A Ga atom (bonded to 5 O; 2.67 Å from the defect) at an O vacancy (charge +2; the missing O was bonded to 3 Ga; nearest metals Ga at 2.2 Å, Ga at 2.4 Å, Ga at 2.7 Å, Ga at 3.4 Å and Ga at 3.5 Å) in non-crystalline Ga$_{2}$O$_{3}$ was studied in r2SCAN (remark: not checked against measurements; a learned potential made the glass; without the cell's charged background, about 0.2 eV higher per unit of positive charge; with the core hole its sign may differ), where its ΔE$_{B}$(Ga 1s, initial state) with respect to the pristine-film Ga average equals 0.03 eV and its defect-induced initial-state shift in the Ga 1s binding energy of the same atom equals -0.14 eV.